Calculated properties

Within DFT-PBEsol, the SrCuBi(112̄0) surface (R3m, #160) (9.1 Å film) is found to have an ionisation energy of 3.5 eV.
Within SevenNet-l3i5 (machine-learned potential), Mg₂HfPt₃ (P3̄m1, #164) is found to have a C11 of 174.0 GPa, a C12 of 137.3 GPa, a C13 of 84.89 GPa, a C33 of 190.7 GPa and a C44 of 8.04 GPa.